a ferroelectric o-phase (Pca21) ZrO2 (111) layer between two grounded Ru (0001) contacts (6 cation planes thick, hcp Ru strained to fit the film, abrupt single-domain model, polarization counted from cubic fluorite, polarized from bottom to top, with one O vacancy just above cation plane 4 from the bottom (by its place in the cubic fluorite), on a site that is threefold in the bulk, one per 46 Å², neutral cell) was studied in spin-polarized r2SCAN+rVV10 on geometries relaxed without spin (remark: not checked against measurements; an energy is sensitive to spin), where its E_f(vacancy) (vs. O2 at 0 K, uncorrected) equals 6.18 eV.